cobalt nickel silicide (CoNiSi₄) (P4/mmm), at a pressure of 1.5 GPa; DFT-PBEsol; lowest optical phonon frequency at Γ (imaginary shown as negative) 186.1 cm⁻¹
Sn₃Se₂Te (P-3m1); DFT-PBE; lowest optical phonon frequency at Γ (imaginary shown as negative) -40.00 cm⁻¹
HfNb2MoN4 (P2/m); PET-OMat-S (machine-learned potential); lowest optical phonon frequency at Γ (imaginary shown as negative) -80.99 cm⁻¹
CuAu-type copper indium diselenide, uniaxial strain ∥ [001]: +2%; PET-OMat-S (machine-learned potential); lowest optical phonon frequency at Γ (imaginary shown as negative) 50.67 cm⁻¹
α-Ti (P63/mmc), +5.4% shear strain between [0001] and [1-100]; DFT-PBE; lowest optical phonon frequency at Γ (imaginary shown as negative) 124.9 cm⁻¹
YPbPS (P4/mmm), -1.5% biaxial strain in the (001) plane; DFT-PBE; lowest optical phonon frequency at Γ (imaginary shown as negative) 62.64 cm⁻¹
ZrSiC₂ (P6₃mc); PET-OMAD-S (machine-learned potential); lowest optical phonon frequency at Γ (imaginary shown as negative) 31.60 cm⁻¹
B₂NP (Cmm2); PBE+D3(BJ); lowest optical phonon frequency at Γ (imaginary shown as negative) 68.74 cm⁻¹